At the r2SCAN meta-GGA level, B2CS in I-42d shows an a-axis length of 4.149 Å and a lattice constant c of 8.201 Å.

According to MACE-MPA-0 (machine-learned potential), a neutral oxygen vacancy defect (Vac_{O}) (next to 2 Ta) in K3O9Ta2Zr in P-3m1 (30-atom cell, chemical potentials of the pure elements) has an energy of formation of 1.07 eV.

At the DFT (PBEsol) level, a neutral Au-on-Sc antisite (14-fold site) in MgSc3Au2 in P4/mmm (54-atom cell) shows an average outward relaxation of the first-neighbor shell around the defect of 0.025 Å and a maximum host-atom displacement of 0.364 Å.

At the r2SCAN+D3(BJ)-ATM level, the (010) surface of V5Si in Cmmm (6.1 Å film) shows a specific surface energy of 3.45 J m-2.

According to SCAN+rVV10, bismuth on the tellurium site (Bi_{Te}) (site 1 of 3) in Pb8Se3Te5 in P2/m (1 out of 10) (remark: doubtful: it includes the strain energy of another functional's geometry) has an energy of substitution of 1.33 eV.

At the HSE12s level, Cl4MoOTl in C2 shows a max. atomic spin moment ms of 0.507 Bohr magnetons.

At the HSE06 hybrid DFT level, gold on the nickel site (Au_{Ni}) in barium nickelate (BaNiO3) in P6_3mc (1 out of 6) shows a calculated max. energy gap near EF of 1.281 eV, a calculated electronic gap between occupied and empty levels of 1.259 eV, a M_tot per cell of 1 Bohr magnetons and a max. atomic spin moment ms of 0.804 Bohr magnetons.

According to r2SCAN meta-GGA, Al2NP in P1 (remark: doubtful) has a directional harmonic mean hole mass ⟨1/mh*⟩⁻¹ of 0.478 mₑ.

According to HISS+SOC, a slab model of the (11-20) surface of BaCdOS (~8 Å thick, indexed on the ordered crystal's axes, outermost Ba replaced by Sr) has a conduction band minimum below the vacuum level of 2.29 eV.

According to r2SCAN+D3(BJ)-ATM, bismuth on the yttrium site (Bi_{Y}) (site 1 of 2) in S5SiY6 in C2/m (1 out of 18) has an electronic DOS in a window of about ±0.4 eV centered on the Fermi energy of 0.325 states/eV per atom.

At the SOGGA level, Au2CaSe4Si in I222 shows a cell volume per atom of 24.1 Å^3/atom.

At the r2SCAN-L level, F2H2HgMgO2 in Pm shows an E_form of -1.79 eV/atom.